{"formula": "B2 MgAg", "sg": "Pm-3m", "xc": "PBE+D4", "electronic density of states near the Fermi level (within about 0.2 eV) [states/eV per atom]": 0.288, "average Fermi velocity [10⁵ m/s]": 12.86, "Drude plasma energy ħω_p averaged over directions [eV]": 8.493, "orientationally averaged ρλ figure of merit [10⁻¹⁶ Ω m²]": 9.161}
{"formula": "trigonal WMo2", "sg": "No. 164", "xc": "DFT-PBE", "electronic density of states near the Fermi level (within about 0.2 eV) [states/eV per atom]": 0.554, "average Fermi velocity [10⁵ m/s]": 7.622}
{"formula": "tetragonal Cd3SnTe4", "sg": "No. 123", "xc": "PBE+SOC", "electronic density of states near the Fermi level (within about 0.2 eV) [states/eV per atom]": 0.288}
{"formula": "nickeline (NiAs)", "sg": "P63/mmc", "xc": "WC", "electronic density of states near the Fermi level (within about 0.2 eV) [states/eV per atom]": 0.551, "average Fermi velocity [10⁵ m/s]": 5.763}
{"formula": "CaRu2As2", "sg": "I4/mmm", "xc": "TPSS", "electronic density of states near the Fermi level (within about 0.2 eV) [states/eV per atom]": 0.306}
{"formula": "tetragonal Mo2IrCu", "sg": "No. 99", "xc": "DFT-PBEsol", "electronic density of states near the Fermi level (within about 0.2 eV) [states/eV per atom]": 1.192, "average Fermi velocity [10⁵ m/s]": 2.234}
{"formula": "hexagonal LaCu2", "sg": "No. 191", "xc": "r²SCAN+SOC", "electronic density of states near the Fermi level (within about 0.2 eV) [states/eV per atom]": 0.589, "average Fermi velocity [10⁵ m/s]": 5.643}
{"formula": "antifluorite Mg2Sn", "sg": "No. 225", "xc": "SCAN", "electronic density of states near the Fermi level (within about 0.2 eV) [states/eV per atom]": 0.051}